Computed values

Q: What does GGA-PBEsol give for ZnHgS2 [P-4m2] (+0.75% uniaxial strain along [100])?
A: The volume is 22 Å³ per atom.

Task: estimate the GGA-PBEsol result for MnN [P63mc].
Answer: volume 9 Å³ per atom

Task: estimate the GGA-PBEsol result for Fe₂BaS₄ [P6₃22, #182].
Answer: largest spin moment on one atom 2.669 μB

Q: What does GGA-PBEsol give for YLaO₃ [P3m1, #156] (uniaxial [0001] strain of +1.5%)?
A: The volume is 15 Å³ per atom.

Q: What does GGA-PBE give for InCuC₂O₆ [R3̄, #148] (+0.75% biaxial strain parallel to (0001))?
A: The lattice constant a is 4.886 Å, the lattice constant c is 15.96 Å, the density is 4.505 g/cm³, the mean distance to the nearest neighbour is 1.489 Å, the shortest distance from In to its first shell of neighbours is 2.207 Å and the longest distance from In to its first shell of neighbours is 2.207 Å.

Q: What does MACE-MPA-0 (machine-learned potential) give for CoNi3Si8 [Cmmm] (-1.5% uniaxial strain along [001])?
A: The energy relative to the unstrained cell is 1.587 meV/atom and the uniaxial stress, positive in tension is -2.519 GPa.

Q: What does MACE-MPA-0 (machine-learned potential) give for CuYOS [Pmm2, #25]?
A: The shear modulus (Hill average) is 32.44 GPa and the Young's modulus (Hill average) is 87.06 GPa.

Q: What does LAK give for NbTaLi₂O₆ [R3, #146] (+1.6% biaxial strain parallel to (0001)) (remark: doubtful)?
A: The mean electron mass is 1.83 electron masses.

Task: estimate the rev-vdW-DF2 result for W₃NbS₂Se₆ [P3m1, #156] (+2.4% biaxial strain parallel to (0001)).
Answer: volume 21 Å³ per atom

Task: estimate the GGA-PBE result for AlTi₃B [Pm3̄m, #221].
Answer: volume 16 Å³ per atom

Q: What does rev-vdW-DF2 give for Sn₃Se₄Te₂ [P3̄m1, #164]?
A: The volume is 28 Å³ per atom.

As measured, unstrained NbNaO3 (Pbcm) has a band gap of 3.4 eV (approximate typical value).
Task: estimate the HSE06@PBE result for ilmenite NbNaO₃ (uniaxial [112̄0] strain of -1%).
Answer: computed band gap 6.0 eV

Task: estimate the GGA-PBEsol result for Pd₄GeSi [P6̄m2, #187].
Answer: energy of formation -0.5 eV per atom

In the lab, Al0.5In0.5N (alloy, wurtzite, P63mc) shows an optical gap of 2.56 eV (film, sputtered on sapphire, degenerate n-type 10^20-10^21 cm-3, Burstein-Moss shifted).
Task: estimate the HSEsol result for AlInN₂ [Cm, #8] (ordered Cm structure with 54% unlike-atom pairs).
Answer: computed band gap 2.4 eV

Q: What does GGA-PBE give for an ultrathin sheet of GeBiSbTe₄ (uniaxially strained in-plane by +1%, normal to a shortest lattice vector)?
A: The mean electron mass is 0.11 electron masses.

Task: estimate the r²SCAN result for Cr₃MgLi₂O₈ [R3̄m, #166].
Answer: computed gap between filled and empty bands at the mesh's k-points, which can be wider than the band gap (0 if under 0.1 eV) 0.00 eV

Q: What does r²SCAN give for CrB-type ZrAl [Cmcm]?
A: The volume is 20 Å³ per atom.

Q: What does GGA-PBEsol give for AlIn₃ [I4/mmm, #139]?
A: The energy of formation is 0.1 eV per atom.

Task: estimate the GGA-PBEsol result for Al₃GaO₆ [R32, #155].
Answer: volume 9 Å³ per atom

Task: estimate the PET-OMAD-S (machine-learned potential) result for SnHgPb₃S₅ [I4mm, #107].
Answer: lowest optical phonon at the zone centre (negative if imaginary) -58.61 cm⁻¹

Q: What does GGA-PBEsol give for AlGa₇N₈ [P4̄m2, #115]?
A: The lattice constant a is 3.171 Å, the lattice constant c is 17.91 Å, the density is 5.780 g/cm³ and the mean distance to the nearest neighbour is 1.938 Å.

Q: What does DFT-LDA give for an ultrathin sheet of ZrS₂ (at the lattice parameters of SnS₂)?
A: The electron affinity is 5.5 eV.

Q: What does r²SCAN give for AlGa₂P₃ [P3m1, #156]?
A: The computed band gap is 1.8 eV.

Task: estimate the GGA-PBE result for an ultrathin sheet of GeO.
Answer: electron affinity 3.1 eV

Task: estimate the optB88-vdW result for Ta₂HfGe₆ [C222, #21] (-3% biaxial strain parallel to (100)).
Answer: density of states within about 0.2 eV of the Fermi level 0.260 states/eV per atom

Q: What does PET-MAD-S 1.6 (machine-learned potential) give for LuLaF₆ [P2/m, #10]?
A: The energy of formation is -4.4 eV per atom.

Task: estimate the HSE06@PBE result for CdZnCl4 [I-4] (-0.5% biaxial strain in the (100) plane).
Answer: computed smallest direct gap 5.007 eV

Task: estimate the GGA-PBEsol result for CuFe₅Se₆ [R3̄, #148] (+1% biaxial strain parallel to (0001)).
Answer: density of states within about 0.4 eV of the Fermi level 1.001 states/eV per atom, spin polarisation near the Fermi level -38.01 % and largest spin moment on one atom 2.539 μB

Task: estimate the rev-vdW-DF2 result for CdHg₂ [I4/mmm, #139].
Answer: volume 25 Å³ per atom

Task: estimate the GGA-PBEsol result for PtZrS₄ [P2/m, #10].
Answer: computed band gap 0.5 eV

Task: estimate the PET-MAD-S 1.6 (machine-learned potential) result for Ba2ZrTiO6 [P4mm] (started as Cm).
Answer: energy relative to the P4mm structure 0.00 meV/atom

Q: What does GGA-PBEsol give for Be12Co [I4/mmm]?
A: The volume is 8 Å³ per atom.